Computed values

| Compound | Symmetry | System | Method | Remark | Result |
|---|---|---|---|---|---|
| CuAl2 | I4/mcm | Cu vacancy | r²SCAN + dilute-defect thermodynamics with r²SCAN vibrations | this method missed its lab check on diffusion in compounds | lg cd at thermal equilibrium, 400 °C, stoichiometric material, cd per lattice site -5.6; base-10 logarithm of the equilibrium number of defects per lattice site at 400 °C in off-stoichiometric material with 0.2 at.% excess aluminum -4.2; base-10 logarithm of the equilibrium number of defects per lattice site at 400 °C in off-stoichiometric material with 0.2 at.% excess copper -6.9 |
| chlorine-modified α-quartz SiO2(0001), obtained from the bare siloxane-terminated surface by replacing 2.8 O/nm² with 2 Cl apiece | - | reaction O(surface) + Cl2(g) → 2 Cl(surface) + 1/2 O2(g), A = 1.44 nm² per surface cell | RPBE//r²SCAN+rVV10 | not checked against measurements; a rebuilt layer, which a real surface needn't reach | coverage-averaged reaction energy, 0 → this coverage 0.93 eV |
| F on O's site in a stack of amorphous SiO2 between W(110) electrodes with 1.8 more O per nm² | - | 3.0 Å from the electrode's outer plane at interface 1, at a site bonded to 1 Si + 2 W, 8.8×10¹³ per cm² | DFT-PBEsol | one site in one model; the defect moves or rebonds away from this site; includes a wider rearrangement of the stack; only its sign was checked against measurements | ΔΦe, positive for increasing effective work function 0.18 eV |
| gas-phase ion-pair formation e⁻ + SnH2(NHMe2) → SnH(NHMe2)⁺ + H⁻ + e⁻ | - | - | CCSD(T)//ωB97X-D3(BJ) | not checked against measurements | reaction threshold energy from thermochemistry at 0 K 7.97 eV |
| acid dissociation equilibrium [In(NH3)3(H2O)3]³⁺ ⇌ [In(NH3)3(OH)(H2O)2]²⁺ + H⁺ in water | - | - | LC-ωPBE-D3(BJ)/SMD//B3LYP-D4 with no outer waters and a literature proton hydration energy | the same calculation in ωB97M-V/SMD missed its lab check; the method's mean absolute error on like measurements is 4.1 log units | ionisation constant pKa at 25 °C 4.1 |
| the bcc W(110) / 7 N atoms per nm² / bcc W(110) junction | - | listed from the bottom up, close-packed rows parallel | DFT-r2SCAN | this method missed its lab check; an idealized interface | W_sep at the weakest cut 4.25 J m-2 |
| the gas-phase dissociative electron attachment e⁻ + RuO2H → RuO2 + H⁻ | - | - | B2GP-PLYP-D3(BJ)//ωB97X-D3(BJ) | not checked against measurements | reaction threshold energy from thermochemistry at 0 K 2.13 eV |
| amorphous indium-zinc oxide (5:1 In:Zn) | - | In atom (neighbours O at 2.03, 2.08, 2.13, 2.19 and 2.29 Å; nearest metal In at 3.03 Å; 4.98 Å from the defect) at an O vacancy holding one H (charge 0; as H on metal; the missing O was bonded to 3 In and 1 Zn; nearest metals Zn at 2.1 Å, In at 2.1 Å, In at 2.2 Å, In at 2.4 Å and In at 3.4 Å) | LAK on r²SCAN geometries | a learned potential made the glass; it may ionize in a larger cell; this form is never the stable one in HSE06 | local s spin magnetization inside the PAW sphere 0.000 electrons; np↑ − np↓ within the atomic PAW sphere 0.000 electrons; d contribution to the atomic spin moment inside the PAW sphere 0.003 electrons |